DFT-PBEsol predicts that the (010) facet of Hg3Cd2STe4 (Cm, no. 8) (6.8-Å-thick slab) has a surface energy γ of 0.23 J/m^2.
DFT (r2SCAN) gives the (100) facet of GaNi2Ge2 (Pmmn, no. 59) (4.0-Å-thick slab) a surface energy γ of 0.99 J/m^2.
optB86b-vdW gives titanium trialuminide (I4/mmm, no. 139) an electronic density of states near the Fermi level (within about 0.4 eV) of 0.390 states/eV per atom.
rSCAN gives the neutral Ge_Rh defect in IrRhSrGe2 (I-4m2, no. 119) (25-atom cell, μi = μi(pure element)) (remark: doubtful: it includes the strain energy of another functional's geometry) an E_f of 2.81 eV.
DFT (r2SCAN) predicts that the neutral Sn_Se defect (site 3 of 3) in SnPb5S3Se3 (Pm, no. 6) (24-atom cell, μi = μi(pure element)) has an E_f of 2.61 eV.
BEEF-vdW predicts that VLi3OF5 (P1, no. 1) has a maximum atom-resolved spin moment of 1.005 μ_B.
AM05 gives the (010) surface of LaPdCuSn2 (P21/m) (8.9 Å film) (remark: doubtful: it includes the strain energy of another functional's geometry) a surface energy γ of 1.16 J/m^2.
DFT (r2SCAN) predicts that a neutral Ni-on-Mn antisite in MnRuNiAl (F-43m) (32-atom cell, from the pure elements) has an E_f of 0.73 eV.
DFT (r2SCAN) gives the (001) facet of BiPdCuSe3 (P212121, no. 19) (13.3-Å-thick slab) a computed minimum direct band gap of 0.693 eV.
TM predicts that a vanadium substitutional on Ta (site 2 of 3) in Nb2Ta5C7 (R-3m, no. 166) (with 6.67% vanadium) has an electronic density of states near the Fermi level (within about 0.4 eV) of 0.346 states/eV per atom.
DFT-PBEsol gives Sn3CdTe4 (Pm-3m, no. 221) an atomic volume of 29.9 Å^3/atom.
hybrid DFT (HSE06) predicts that the (010) facet of Ga5Rh6Sc (Cmmm, no. 65) (6.4-Å-thick slab) (remark: doubtful: it includes the strain energy of another functional's geometry) has a surface energy γ of 1.68 J/m^2.
Measurements on MgAl2O4 (Fd-3m) find a refractive index of 1.718 (spinel, at 589 nm, red gem spinel). G0W0+BSE gives magnesium aluminate spinel a refractive index at λ = 589 nm from the Bethe–Salpeter equation of 1.712.
hybrid DFT (HSE06) predicts that the neutral Rb_i defect in Rb2Te5 (C2/m, no. 12) (Rb-rich limit, 28-atom supercell) (remark: doubtful: it includes the strain energy of another functional's geometry) has an E_f of 0.12 eV.
WC predicts that the (10-10) surface of InSbTe2 (R-3m) (7.7 Å film) has an E_vac − E_CBM of 3.98 eV.
r2SCAN+D3(BJ) gives HfZrV2Se8 (C2/m) a unit-cell edge length a of 13.70 angstrom, a b of 3.596 angstrom, a cell parameter along the c axis of 12.48 angstrom, a ρ of 6.075 g cm⁻³, an average nearest-neighbor distance of 2.563 angstrom and a lattice parameter β (conventional cell) of 116.9 deg.
hybrid DFT (HSE06) predicts that the (11-20) surface of AuGaS2 (R-3m) (7.2 Å film) has a surface energy γ of 0.04 J/m^2.
PET-OMat-S (machine-learned potential) predicts that Sc4Zn (I4/mmm) has a Hill-averaged shear modulus GH of 28.10 GPa, a VRH-averaged elastic modulus E of 72.16 GPa, an elastic stiffness coefficient c11 of 87.32 GPa, an elastic stiffness coefficient c12 of 35.43 GPa, an elastic stiffness coefficient c13 of 46.30 GPa and an elastic stiffness coefficient c33 of 71.19 GPa.
DFT (r2SCAN) gives Hf3Si2 (P4/mbm, no. 127) an electronic density of states near the Fermi level (within about 0.4 eV) of 0.621 states/eV per atom.
rev-vdW-DF2 gives the (100) facet of BiPd4As3 (Imm2, no. 44) (9.7-Å-thick slab) a work function of 4.87 eV.
DFT-PBEsol predicts that ZrCu3NaTeSeS2 (Cm, no. 8) (remark: doubtful: the cell and its end members may not have kept one structure) has a mixing energy relative to NaCu3ZrSe2S2 and NaCu3ZrTe2S2 in the Cmm2 structure of -10.40 meV/atom.
HSE06+D3(BJ) predicts that Hf2SeS3 (Pm, no. 6) has a mixing energy relative to HfS2 and HfSe2 in the R-3m structure of 2.308 meV/atom.
DFT (r2SCAN) gives HfPtAl (P-62m) an electronic density of states near the Fermi level (within about 0.4 eV) of 0.312 states/eV per atom.
DFT (LDA) gives the (10-10) surface of MoCo5 (P-62m) (7.5 Å film) (remark: doubtful: it includes the strain energy of another functional's geometry) a surface energy γ of 3.70 J/m^2.